Calculated properties

* AlSb (space group F-43m), Ta on Al's site, neutral, 2 unpaired electrons, 1e20 defects/cm³: PBEsol (partly with r2SCAN force constants) + T-matrix and Boltzmann transport (remark: the same calculation in r2SCAN missed its lab check; leaves out scattering by the defect's spin or reorientation) mean phonon-defect scattering rate from the mass change alone (0.5 THz) 0.16 ns⁻¹, mean phonon-defect scattering rate from the mass change alone (1 THz) 7.5 ns⁻¹, mean phonon-defect scattering rate from the mass change alone (1.5 THz) 70 ns⁻¹, mean phonon-defect scattering rate from the mass change alone (2 THz) 26 ns⁻¹, mean phonon-defect scattering rate from the mass change alone (3 THz) 8.1 ns⁻¹
* bixbyite In2O3 (space group Ia-3), Fe on In's site, S6-symmetric In site, charge +1, 4 unpaired electrons, no free-carrier scattering, 1e20 defects/cm³: r2SCAN + T-matrix and Boltzmann transport (remark: this method missed its lab check on dopants that give free carriers; leaves out scattering by the defect's spin or reorientation; the change in the bonds probably reaches beyond the atoms calculated) mean phonon-defect scattering rate from the mass change alone (0.5 THz) 0.0041 ns⁻¹, mean phonon-defect scattering rate from the mass change alone (1 THz) 0.062 ns⁻¹, mean phonon-defect scattering rate from the mass change alone (1.5 THz) 0.32 ns⁻¹, mean phonon-defect scattering rate from the mass change alone (2 THz) 1.1 ns⁻¹, mean phonon-defect scattering rate from the mass change alone (3 THz) 10 ns⁻¹, mean phonon-defect scattering rate from the mass change alone (4 THz) 23 ns⁻¹
* AlN, Al-site Ti, charge state -1, 2 unpaired electrons, free-carrier scattering neglected, defect concentration 1 × 10²⁰ cm⁻³: PBEsol (partly with r2SCAN force constants) + T-matrix and Boltzmann transport (remark: the same calculation in r2SCAN missed its lab check on dopants that give free carriers; leaves out scattering by the defect's spin or reorientation) mean phonon-defect scattering rate from the mass change alone (2 THz) 0.087 ns⁻¹, mean phonon-defect scattering rate from the mass change alone (3 THz) 0.52 ns⁻¹, mean phonon-defect scattering rate from the mass change alone (4 THz) 2.1 ns⁻¹, mean phonon-defect scattering rate from the mass change alone (6 THz) 30 ns⁻¹, mean phonon-defect scattering rate from the mass change alone (8 THz) 35 ns⁻¹, mean phonon-defect scattering rate from the mass change alone (12 THz) 28 ns⁻¹
* 3C-SiC, C-site Re, charge state +1, 2 unpaired electrons, off-center Re, free-carrier scattering neglected, defect concentration 1 × 10²⁰ cm⁻³: r2SCAN + T-matrix and Boltzmann transport (remark: this method missed its lab check on dopants that give free carriers; leaves out scattering by the defect's spin or reorientation) mean phonon-defect scattering rate from the mass change alone (2 THz) 4.1 ns⁻¹, mean phonon-defect scattering rate from the mass change alone (3 THz) 53 ns⁻¹, mean phonon-defect scattering rate from the mass change alone (4 THz) 760 ns⁻¹, mean phonon-defect scattering rate from the mass change alone (6 THz) 140 ns⁻¹, mean phonon-defect scattering rate from the mass change alone (8 THz) 66 ns⁻¹, mean phonon-defect scattering rate from the mass change alone (12 THz) 78 ns⁻¹
* zinc-blende AlP (space group F-43m), La on Al's site, neutral, 1e20 defects/cm³: PBEsol (partly with r2SCAN force constants) + T-matrix and Boltzmann transport (remark: the same calculation in r2SCAN missed its lab check; from a small supercell, whose images affect the defect strongly) mean phonon-defect scattering rate from the mass change alone (1 THz) 1.0 ns⁻¹, mean phonon-defect scattering rate from the mass change alone (1.5 THz) 9.8 ns⁻¹, mean phonon-defect scattering rate from the mass change alone (2 THz) 120 ns⁻¹, mean phonon-defect scattering rate from the mass change alone (3 THz) 88 ns⁻¹, mean phonon-defect scattering rate from the mass change alone (4 THz) 48 ns⁻¹, mean phonon-defect scattering rate from the mass change alone (6 THz) 42 ns⁻¹
* beta-Ga2O3, Ga-site Mn, octahedral Ga site, charge state +1, 3 unpaired electrons, no free-carrier scattering, 1×10²⁰ cm⁻³: PBEsol (partly with r2SCAN force constants) + T-matrix and Boltzmann transport (remark: the same calculation in r2SCAN missed its lab check on dopants that give free carriers; leaves out scattering by the defect's spin or reorientation) mean phonon-defect scattering rate from the mass change alone (1.5 THz) 0.022 ns⁻¹, mean phonon-defect scattering rate from the mass change alone (2 THz) 0.084 ns⁻¹, mean phonon-defect scattering rate from the mass change alone (3 THz) 0.37 ns⁻¹, mean phonon-defect scattering rate from the mass change alone (4 THz) 3.0 ns⁻¹, mean phonon-defect scattering rate from the mass change alone (6 THz) 4.1 ns⁻¹
* zinc-blende GeSi, Ge-site O, charge state -1, 1 unpaired e⁻, O relaxed off-site like an interstitial next to a vacancy, ordered model, free-carrier scattering excluded, N_d = 1×10²⁰ cm⁻³: HSE06 (partly with r2SCAN force constants) + T-matrix and Boltzmann transport (remark: the same calculation in r2SCAN missed its lab check on dopants that give free carriers; leaves out scattering by the defect's spin or reorientation; from a small supercell, whose images affect the defect strongly; the real, disordered material conducts heat much less well) mean phonon-defect scattering rate from the mass change alone (0.5 THz) 0.0056 ns⁻¹, mean phonon-defect scattering rate from the mass change alone (1 THz) 0.089 ns⁻¹, mean phonon-defect scattering rate from the mass change alone (1.5 THz) 0.46 ns⁻¹, mean phonon-defect scattering rate from the mass change alone (2 THz) 1.5 ns⁻¹, mean phonon-defect scattering rate from the mass change alone (3 THz) 13 ns⁻¹, mean phonon-defect scattering rate from the mass change alone (4 THz) 53 ns⁻¹
* ZnTe, Zn-site Si, q = 0, Si displaced into an interstitial–vacancy-like geometry, n_def = 1 × 10²⁰ cm⁻³: r2SCAN + T-matrix and Boltzmann transport (remark: this method missed its lab check) mean phonon-defect scattering rate from the mass change alone (0.5 THz) 0.0077 ns⁻¹, mean phonon-defect scattering rate from the mass change alone (1 THz) 0.19 ns⁻¹, mean phonon-defect scattering rate from the mass change alone (1.5 THz) 2.4 ns⁻¹, mean phonon-defect scattering rate from the mass change alone (2 THz) 9.7 ns⁻¹
* ZnSe, Se-site P, -1 charge state, 1 × 10²⁰ defects per cm³, excluding phonon scattering by free carriers: PBEsol (partly with r2SCAN force constants) + T-matrix and Boltzmann transport (remark: the same calculation in r2SCAN missed its lab check on dopants that give free carriers) mean phonon-defect scattering rate from the mass change alone (0.5 THz) 0.010 ns⁻¹, mean phonon-defect scattering rate from the mass change alone (1 THz) 0.19 ns⁻¹, mean phonon-defect scattering rate from the mass change alone (1.5 THz) 1.4 ns⁻¹, mean phonon-defect scattering rate from the mass change alone (2 THz) 7.1 ns⁻¹, mean phonon-defect scattering rate from the mass change alone (3 THz) 12 ns⁻¹
* Si, substitutional Se, electrically neutral, 1x10^20 defects/cc: r2SCAN + T-matrix and Boltzmann transport (remark: this method missed its lab check; rough, as its electronic state depends on the k-points; sensitive to a small gap between the defect's levels) mean phonon-defect scattering rate from the mass change alone (1 THz) 0.095 ns⁻¹, mean phonon-defect scattering rate from the mass change alone (1.5 THz) 0.58 ns⁻¹, mean phonon-defect scattering rate from the mass change alone (2 THz) 2.5 ns⁻¹, mean phonon-defect scattering rate from the mass change alone (3 THz) 56 ns⁻¹, mean phonon-defect scattering rate from the mass change alone (4 THz) 89 ns⁻¹, mean phonon-defect scattering rate from the mass change alone (6 THz) 43 ns⁻¹
* ZnO, Zn-site Co, defect conc. 1E20/cm³, zero charge, 3 unpaired e⁻: HSE06 (partly with r2SCAN force constants) + T-matrix and Boltzmann transport (remark: the same calculation in r2SCAN missed its lab check; leaves out scattering by the defect's spin or reorientation; the change in the bonds probably reaches beyond the atoms calculated) mean phonon-defect scattering rate from the mass change alone (1.5 THz) 0.0083 ns⁻¹, mean phonon-defect scattering rate from the mass change alone (2 THz) 0.029 ns⁻¹, mean phonon-defect scattering rate from the mass change alone (3 THz) 0.38 ns⁻¹, mean phonon-defect scattering rate from the mass change alone (4 THz) 0.82 ns⁻¹
* ZnInGaO4 (space group R3m, #160), Zn-site Au, ordered approximant, net defect charge +1 e, 1×10²⁶ defects/m³, e-ph scattering omitted: r2SCAN + T-matrix and Boltzmann transport (remark: this method missed its lab check on dopants that give free carriers; the real, disordered material conducts heat much less well) mean phonon-defect scattering rate from the mass change alone (1.5 THz) 5.2 ns⁻¹